First-principles data

reconstructed hydroxylated tetragonal SrTiO3(001), SrO-terminated, with OH bridging two Sr and lattice OH, after adsorbing 3.3 HCl per nm², removal of one surface atom as H2O(g), surface unit cell of 1.21 nm² by rev-vdW-DF2//r2SCAN+rVV10 (remark: not checked against measurements; a rebuilt layer, which a real surface needn't reach; an upper bound) → energy required for removal at the least strongly held site found, any ligands being taken from the surface 0.74 eV
initially clean Rh(100) after adsorption of 3.5 F atoms per nm², removal of one surface atom as Rh(g), surface unit cell of 1.15 nm² by RPBE//r2SCAN+rVV10 (remark: not checked against measurements; an upper bound) → energy required for removal at the least strongly held site found, any ligands being taken from the surface 5.43 eV
Ge(100)-(2×1) + 1 H per dimer atom + 18.8 O/nm², removal of one surface atom as GeO(g), surface unit cell of 1.28 nm² by RPBE//r2SCAN+rVV10 (remark: not checked against measurements; a rebuilt layer, which a real surface needn't reach; an upper bound) → energy required for removal at the least strongly held site found, any ligands being taken from the surface 3.02 eV
GaN (0001) slab carrying 0.75 F per top Ga plus 3.8 adsorbed HF per nm², removal of one surface atom as NH3(g), surface unit cell of 1.05 nm² by RPBE//r2SCAN+rVV10 (remark: not checked against measurements; a rebuilt layer, which a real surface needn't reach; an upper bound; the polar slab has an unscreened field) → energy required for removal at the least strongly held site found, any ligands being taken from the surface 1.31 eV
Cl-substituted H/4H-SiC(0001) (one H atop each outermost Si, 3.1 H per nm² replaced), removal of one surface atom as SiCl(g), surface unit cell of 0.98 nm² by RPBE//r2SCAN+rVV10 (remark: not checked against measurements; an upper bound; on the hexagonally stacked one of this polytype's two terraces) → energy required for removal at the least strongly held site found, any ligands being taken from the surface 8.16 eV
initially bare (110)-oriented rutile SnO2 after replacement of 4.7 × 10¹⁴ O atoms/cm² with 2 Br per atom removed, removal of one surface atom as SnBr4(g), surface unit cell of 1.29 nm² by RPBE//r2SCAN+rVV10 (remark: not checked against measurements; an upper bound; sensitive to the slab's thickness) → energy required for removal at the least strongly held site found, any ligands being taken from the surface -2.30 eV
Br-covered InP(110) at a coverage of 12.2 Br atoms/nm², starting from the clean surface, removal of one surface atom as PBr3(g), surface unit cell of 1.47 nm² by rev-vdW-DF2//r2SCAN+rVV10 (remark: not checked against measurements; a rebuilt layer, which a real surface needn't reach; an upper bound) → energy required for removal at the least strongly held site found, any ligands being taken from the surface 2.70 eV
initially clean Ru(10-10) after adsorption of 4.4 I atoms per nm², removal of one surface atom as Ru(g), surface unit cell of 0.92 nm² by rev-vdW-DF2//r2SCAN+rVV10 (remark: not checked against measurements; an upper bound; r2SCAN+rVV10's magnetism here may be an artefact) → energy required for removal at the least strongly held site found, any ligands being taken from the surface 8.33 eV
initially bare Ta(110), after adsorbing 4.3 O per nm², removal of one surface atom as Ta(g), 0.92 nm² cell by r2SCAN+rVV10 (remark: not checked against measurements; an upper bound) → energy required for removal at the least strongly held site found, any ligands being taken from the surface 9.21 eV
initially bare diamond(100), with symmetric dimers (2×1), after adsorbing 19.8 Cl per nm², removal of one surface atom as CCl4(g), 1.01 nm² cell by HSE06//r2SCAN+rVV10 (remark: not checked against measurements; a rebuilt layer, which a real surface needn't reach; an upper bound; r2SCAN+rVV10's magnetism here may be an artefact) → energy required for removal at the least strongly held site found, any ligands being taken from the surface 0.41 eV
initially bare (110)-oriented rutile GeO2 after replacement of 8.4 × 10¹⁴ O atoms/cm² with 2 F per atom removed, removal of one surface atom as GeF4(g), surface unit cell of 1.07 nm² by RPBE//r2SCAN+rVV10 (remark: not checked against measurements; an upper bound; sensitive to the slab's thickness) → energy required for removal at the least strongly held site found, any ligands being taken from the surface -0.13 eV
initially bare α-quartz SiO2(0001), closed by siloxane bridges, after adsorbing 7.0 HCl per nm², removal of one surface atom as H2O(g), 1.44 nm² cell by r2SCAN+rVV10 (remark: not checked against measurements; a rebuilt layer, which a real surface needn't reach; an upper bound) → energy required for removal at the least strongly held site found, any ligands being taken from the surface 0.85 eV
hexagonal La2O3(0001), originally bare, with an adsorbed HBr density of 7.5 nm⁻², removal of one surface atom as LaBr3(g), surface unit cell of 1.20 nm² by r2SCAN+rVV10 (remark: not checked against measurements; a rebuilt layer, which a real surface needn't reach; an upper bound) → energy required for removal at the least strongly held site found, any ligands being taken from the surface 6.99 eV
amorphous Si2N2O functionalized with 1.7 NH2, 3.4 OH and 3.4 NH nm⁻², plus 6.8 adsorbed HF nm⁻², removal of one surface atom as SiF4(g), surface unit cell of 1.18 nm² by rev-vdW-DF2//r2SCAN+rVV10 (remark: not checked against measurements; a rebuilt layer, which a real surface needn't reach; an upper bound; one patch of a glass that a learned potential made; the starting surface has a lower form) → energy required for removal at the least strongly held site found, any ligands being taken from the surface 1.92 eV
initially clean Si(111)-(2×2) adatom–rest-atom surface after adsorption of 3.9 I atoms per nm², removal of one surface atom as SiI(g), surface unit cell of 1.53 nm² by RPBE//r2SCAN+rVV10 (remark: not checked against measurements; a rebuilt layer, which a real surface needn't reach; an upper bound) → energy required for removal at the least strongly held site found, any ligands being taken from the surface 4.16 eV
initially bare NiSi(010), in the setting Pnma, whose b is the shortest axis, after adsorbing 3.5 O per nm², removal of one surface atom as SiO(g), 1.13 nm² cell by r2SCAN+rVV10 (remark: not checked against measurements; a rebuilt layer, which a real surface needn't reach; an upper bound; the starting surface has a lower form) → energy required for removal at the least strongly held site found, any ligands being taken from the surface 4.68 eV
F-covered AlN(10-10) at a coverage of 8.6 F atoms/nm², starting from the clean surface, removal of one surface atom as AlF3(g), surface unit cell of 0.93 nm² by r2SCAN+rVV10 (remark: not checked against measurements; a rebuilt layer, which a real surface needn't reach; an upper bound) → energy required for removal at the least strongly held site found, any ligands being taken from the surface 5.56 eV
fluorinated bixbyite Y2O3(111), with 3.1 bridging F per nm², after adsorbing 2.1 HF per nm², removal of one surface atom as H2O(g), 1.94 nm² cell by rev-vdW-DF2//r2SCAN+rVV10 (remark: not checked against measurements; an upper bound) → energy required for removal at the least strongly held site found, any ligands being taken from the surface 1.52 eV
initially clean monoclinic WO3(001) with 5.5 HBr per nm² adsorbed, removal of one surface atom as WO2Br2(g), surface unit cell of 1.08 nm² by RPBE//r2SCAN+rVV10 (remark: not checked against measurements; an upper bound) → energy required for removal at the least strongly held site found, any ligands being taken from the surface 1.05 eV
initially bare GaAs(110), after adsorbing 4.4 H per nm², removal of one surface atom as GaH(g), 1.35 nm² cell by rev-vdW-DF2//r2SCAN+rVV10 (remark: not checked against measurements; an upper bound) → energy required for removal at the least strongly held site found, any ligands being taken from the surface 3.58 eV
hydroxylated α-Al2O3(1-102), with 4.1 terminal OH and 4.1 bridging OH per nm², after adsorbing 3.3 HF per nm², removal of one surface atom as H2O(g), surface unit cell of 1.22 nm² by rev-vdW-DF2//r2SCAN+rVV10 (remark: not checked against measurements; an upper bound; the starting surface has a lower form) → energy required for removal at the least strongly held site found, any ligands being taken from the surface 1.57 eV
surface obtained from bare a-InGaZnO4 by exchanging 3.4 O per nm² for 2 F apiece, removal of one surface atom as GaF3(g), surface unit cell of 1.16 nm² by HSE06//r2SCAN+rVV10 (remark: not checked against measurements; a rebuilt layer, which a real surface needn't reach; an upper bound; one patch of a glass that a learned potential made) → energy required for removal at the least strongly held site found, any ligands being taken from the surface 5.57 eV
(101)-oriented anatase-phase TiO2 with HCl adsorbed on its previously bare surface at an areal density of 7.8 nm⁻², removal of one surface atom as H2O(g), surface unit cell of 1.16 nm² by HSE06//r2SCAN+rVV10 (remark: not checked against measurements; a rebuilt layer, which a real surface needn't reach; an upper bound) → energy required for removal at the least strongly held site found, any ligands being taken from the surface 0.58 eV